Simulation summary

With DFT-r2SCAN, we obtain for Nb2CoIr2 (Cmmm) an E_f of -0.42 eV/atom. Calculations on the Er/CdS(000-1) metal-semiconductor junction with DFT-r2SCAN yield an interface energy E_int of -4.59 J m-2. Calculations on monoclinic LaY2BiTa2O12 (P2/c, monoclinic) with DD-RSH-CAM with spin-orbit coupling yield a computed excess of the smallest direct bandgap over the fundamental bandgap at the DD-RSH-CAM level of 0.00 eV. Calculations on P-6m2 WN(10-10) on P42/mnm GeO2(100), fit 2 with r2SCAN+rVV10 (remark: this method failed a lab check: work of separation) yield a W_sep of 1.11 J m-2. With DFT-r2SCAN, we obtain for monoclinic PdSn5O12 (P2/m, monoclinic) a mean atomic volume of 11.8 Å^3/atom. Calculations on F-43m GaP(110) on P4/nmm BiOF(001) with r2SCAN+rVV10 with HSE06 band edges yield an Ev(GaP) - Ev(BiOF) of 3.11 eV and an Ec(GaP) - Ec(BiOF) of 1.12 eV. With r2SCAN+rVV10, we obtain for AlGaN2(100) [wurtzite (11-20)] grown on MgAl2O4(111) a W_sep of 2.24 J m-2. With DFT-r2SCAN, we obtain for the (01-11) surface of trigonal K2BaCaNb2O8 (P-3m1, trigonal) an ionisation energy of 4.55 eV. Calculations on HfSiS(001) grown on CaS(100) with r2SCAN+rVV10 (remark: this method failed a lab check: work of separation) yield a W_sep of 0.339 J m-2. Calculations on Ir(111) grown on rhombohedral Al2O3(0001) with r2SCAN+rVV10 (remark: this method failed a lab check: work of separation) yield a W_sep of 1.85 J m-2. Calculations on the In0.625Ga0.375As–Al0.6875Ga0.3125As0.6875Sb0.3125 heterointerface, pseudomorphic on In0.375Al0.625As(001) with HSE06 with spin–orbit coupling yield an Ec(Al0.6875Ga0.3125As0.6875Sb0.3125) - Ec(In0.625Ga0.375As) of 0.939 eV, an Ev(In0.625Ga0.375As) - Ev(Al0.6875Ga0.3125As0.6875Sb0.3125) of 0.102 eV, a computed bandgap of In0.625Ga0.375As of 0.557 eV and a computed bandgap of Al0.6875Ga0.3125As0.6875Sb0.3125 of 1.60 eV. With r2SCAN+rVV10 with HSE06 band edges, we obtain for a CaS(100)/monoclinic ZrO2(111) heterostructure an Ev(CaS) - Ev(ZrO2) of 1.98 eV and an Ec(CaS) - Ec(ZrO2) of 0.176 eV. With r2SCAN+rVV10, we obtain for P42/nmc ZrO2(100) on Pa-3 MgSe2(110) a W_sep of 1.56 J m-2, a shortest distance across the interface of 1.96 Å and a dipole potential step across the interface of -2.09 eV. Calculations on Al-terminated γ-LiAlO2-type LiAlO2(101) with a Rh(001) overlayer with r2SCAN+rVV10 yield a vertical distance across the interface of 1.93 Å. Calculations on Fd-3m Si(100) on P21/c SrNb2O6(010), fit 2 with r2SCAN+rVV10 with HSE06 band edges yield an Ev(Si) - Ev(SrNb2O6) of 3.39 eV and an Ec(Si) - Ec(SrNb2O6) of -0.00516 eV. With r2SCAN+rVV10, we obtain for Pd4Se(100) grown on SrF2(110) (remark: this method failed a lab check: work of separation) a W_sep of 0.736 J m-2. Calculations on Ca3Ti2O7(100) with an In(110) overlayer with r2SCAN+rVV10 with HSE06 band edges (remark: this method failed a lab check: a barrier's change between two metals on one substrate) yield an n-type Schottky barrier height of 0.577 eV and a p-type Schottky barrier height of 3.46 eV. Calculations on Pmmn Cu3Al(100) on F-43m AlSb(111)B with r2SCAN+rVV10 with HSE06 band edges (remark: this method failed a lab check: a barrier's change between two metals on one substrate) yield an n-type Schottky barrier height of 1.12 eV and a p-type Schottky barrier height of 0.434 eV. Calculations on Ge0.875Sn0.125/Si0.90625Sn0.09375 on Si0.5Ge0.5(001) with HSE06 with spin–orbit coupling yield an Ec(Si0.90625Sn0.09375) - Ec(Ge0.875Sn0.125) of -0.357 eV, an Ev(Ge0.875Sn0.125) - Ev(Si0.90625Sn0.09375) of 0.903 eV and a computed bandgap of Si0.90625Sn0.09375 of 0.839 eV. Calculations on CuAl(10-1) grown on AlGaN2(010) [wurtzite (10-10)] with r2SCAN+rVV10 (remark: this method failed a lab check: work of separation) yield a W_sep of 2.29 J m-2. Calculations on a KMgF3(110)/ZnF2(100) heterostructure with r2SCAN+rVV10 with HSE06 band edges yield an Ev(KMgF3) - Ev(ZnF2) of -0.941 eV and an Ec(KMgF3) - Ec(ZnF2) of 2.70 eV. Calculations on orthorhombic CdIn3GeN5 (C222_1, orthorhombic) with DFT-r2SCAN yield an energy above the convex hull of competing phases of 26 meV/atom. Calculations on a KF(100)/CdP2(100) heterostructure with r2SCAN+rVV10 with HSE06 band edges yield an Ev(KF) - Ev(CdP2) of -4.28 eV and an Ec(KF) - Ec(CdP2) of 2.00 eV. Calculations on amorphous Al0.9Si0.1O0.94N0.4 on 4H-SiC with dielectric-dependent PBE0 (remark: a learned potential made the glass) yield a computed dielectric film band gap (Eg) of 5.61 eV.